First-principles data

Compound  Symmetry  System  Theory  Remark  Result
Pt5NiAs  Pmmm  Ga substituting for As, 1 in 4  r²SCAN  -  net spin moment of the cell 0.000 μB
W3MoSeTe7  P3m1  neutral missing W atom (v_W) (site 2 of 3), cell size N_atoms = 36  DSH  doubtful: the moment doesn't fit the electron count, so bands are partly filled on this k-mesh  net spin moment of the cell 2.5 μB; largest spin moment on one atom 0.270 μB